Simulation summary

According to LDA, Sn₂SiSe₃S [Cm, No. 8] (Cm-ordered, unlike-pair fraction 33%) (remark: doubtful: it includes the strain energy of another functional's geometry) has a formation energy of -0.4 eV per atom.
At the WC level, Zr2RuPt3Si4 [P-4m2] (remark: doubtful: it includes the strain energy of another functional's geometry) shows a formation energy of -1.0 eV per atom.
According to vdW-DF, pyrochlore Lu₂V₂O₇ (spin-polarized, FM) (remark: doubtful: it includes the strain energy of another functional's geometry) has a formation energy of -3.1 eV per atom.
At the optB88-vdW level, Cu₉Zn₂Ge [P4/mmm, No. 123] shows a formation energy of 0.0 eV per atom.
At the HSE06 level, Ta3NbW2Ru2 [Pmm2] shows a formation energy of -0.4 eV per atom.
According to r²SCAN+rVV10, Au₃Ag₆In₂ [C2/m, No. 12] has a formation energy of -0.1 eV per atom.
At the PBEsol level, TaMoRuIr₅ [Pmm2, No. 25] shows a formation energy of -0.4 eV per atom.
According to PBEsol, In3B2Sb3P2 [C2/m] has a formation energy of 0.2 eV per atom.
According to rev-vdW-DF2, ordered WSe₁.₅Te₀.₅ [P6̄m2, No. 187] has a formation energy of -0.4 eV per atom.
At the SCAN level, SrCaOsH6 [F-43m] shows a formation energy of -0.7 eV per atom.
According to PET-OMat-S+D3(BJ) (machine-learned potential), Ca3P2 [P63/mmc] has a formation energy of -1.0 eV per atom. In experiments on Ca3P2 (phase not stated), the formation enthalpy is -506.5 kJ/mol (298 K, relative to white phosphorus).
According to PET-MAD-S 1.6+D3(BJ) (machine-learned potential), ordered RbNaCuSb₀.₅P₀.₅ [Pm, No. 6] (remark: doubtful) has a formation energy of -0.4 eV per atom.
At the PBEsol level, Mn2Fe3Al3 [Pmmm] (remark: doubtful: it relaxed to a cell whose proportions differ from the given one's by over 8%) shows a formation energy of -0.2 eV per atom.
At the PET-OMat-S+D3(BJ) (machine-learned potential) level, HfSn₂S₂Se₄ [Cm, No. 8] shows a formation energy of -0.7 eV per atom.
According to rev-vdW-DF2, niobium oxide tribromide [Aem2, No. 39] has a formation energy of -1.6 eV per atom. In the lab, NbOBr3 (phase not stated) shows a formation enthalpy of -179.3 kcal/mol, or -1.555 eV/atom (298 K).
At the HSE06 level, BaMnO₂ [P3₁21, No. 152] shows a formation energy of -2.3 eV per atom.